Q: What does r²SCAN+U give for cobalt tellurite (CoTeO3) (space group Pnma) (at 600 K)?
A: The 50% thermal conductivity accumulation frequency is 58 cm⁻¹ and the 90% thermal conductivity accumulation frequency is 270 cm⁻¹.